## monoclinic WMoS<sub>2</sub>Te<sub>2</sub> in Cm
PET-OMat-S+D3(BJ) (machine-learned potential) results
lowest zone-centre optic mode frequency (negative when imaginary): 109.7 cm-1

## Ag2InN2I in I-4m2
PET-OMAD-S (machine-learned potential) results
lowest zone-centre optic mode frequency (negative when imaginary): 53.87 cm-1

## monoclinic In<sub>4</sub>AlP<sub>3</sub>As<sub>2</sub> in Cm
MACE-MPA-0 (machine-learned potential) results
lowest zone-centre optic mode frequency (negative when imaginary): 51.60 cm-1

## Pd2Pt4Ge3 in Amm2
PET-MAD-S 1.6 (machine-learned potential) results
lowest zone-centre optic mode frequency (negative when imaginary): 39.16 cm-1

## tetragonal CoCuAl<sub>2</sub> in P4/mmm
GGA-PBEsol results
lowest zone-centre optic mode frequency (negative when imaginary): 157.2 cm-1

## orthorhombic Cd<sub>4</sub>ZnS<sub>3</sub>Se<sub>2</sub> in Imm2
DFT-LDA results
lowest zone-centre optic mode frequency (negative when imaginary): 35.76 cm-1

## CsK3Cl4 in R-3m
PET-OMat-S (machine-learned potential) results
lowest zone-centre optic mode frequency (negative when imaginary): 40.28 cm-1

## trigonal WMoC in P3m1
PET-OMAD-S (machine-learned potential) results
lowest zone-centre optic mode frequency (negative when imaginary): 145.6 cm-1

## Ag4WO4 in I4/mmm
PET-OMat-S (machine-learned potential) results
lowest zone-centre optic mode frequency (negative when imaginary): 31.08 cm-1

## trigonal HfWC in P3m1
SevenNet-l3i5 (machine-learned potential) results
lowest zone-centre optic mode frequency (negative when imaginary): 119.2 cm-1

## BaZn2Ga2 in P4/nmm
PET-OMat-S (machine-learned potential) results
lowest zone-centre optic mode frequency (negative when imaginary): 48.41 cm-1

## rhombohedral FePdSi<sub>4</sub> in R-3m
GGA-PBEsol results
lowest zone-centre optic mode frequency (negative when imaginary): 111.4 cm-1

## orthorhombic AlNbO<sub>4</sub> in Pbcn
MACE-MPA-0 (machine-learned potential) results
lowest zone-centre optic mode frequency (negative when imaginary): 68.59 cm-1

## hexagonal AgCuAl<sub>2</sub> in P-6m2
EAM (force field) results
remark: doubtful: it relaxed to a cell whose proportions differ from the given one's by over 8%
lowest zone-centre optic mode frequency (negative when imaginary): 54.38 cm-1

## TaW3Ag in Cm
EAM (force field) results
lowest zone-centre optic mode frequency (negative when imaginary): 80.37 cm-1

## HfZr2MoC4 in Cm
PET-OMAD-S (machine-learned potential) results
lowest zone-centre optic mode frequency (negative when imaginary): 126.3 cm-1

## In3Al2P5 in R3m
PET-OMat-S (machine-learned potential) results
lowest zone-centre optic mode frequency (negative when imaginary): 42.39 cm-1

## orthorhombic In<sub>2</sub>GaSb<sub>2</sub>Bi in Imm2
PET-MAD-S 1.6 (machine-learned potential) results
lowest zone-centre optic mode frequency (negative when imaginary): 40.32 cm-1

## monoclinic Hf<sub>3</sub>TiNb<sub>2</sub>N<sub>6</sub> in C2/m
PET-OMAD-S (machine-learned potential) results
lowest zone-centre optic mode frequency (negative when imaginary): 86.85 cm-1

## monoclinic Mo<sub>2</sub>S<sub>2</sub>SeTe in Cm
PET-OMat-S+D3(BJ) (machine-learned potential) results
lowest zone-centre optic mode frequency (negative when imaginary): 109.6 cm-1

## rhombohedral CdGeCl<sub>6</sub> in R3
PBE+D3(BJ) results
lowest zone-centre optic mode frequency (negative when imaginary): 48.62 cm-1
one-third of the trace of the high-frequency dielectric tensor: 3.449
isotropically averaged refractive index n(λ → ∞): 1.857

## monoclinic Zn<sub>4</sub>S<sub>2</sub>SeTe in Cm
PET-MAD-S 1.6+D3(BJ) (machine-learned potential) results
lowest zone-centre optic mode frequency (negative when imaginary): 55.60 cm-1

## monoclinic CoPtSi<sub>2</sub> in P2<sub>1</sub>
MACE-MPA-0 (machine-learned potential) results
lowest zone-centre optic mode frequency (negative when imaginary): 80.21 cm-1

## orthorhombic InGa<sub>2</sub>Sb<sub>3</sub> in Imm2
GGA-PBE results
lowest zone-centre optic mode frequency (negative when imaginary): 44.49 cm-1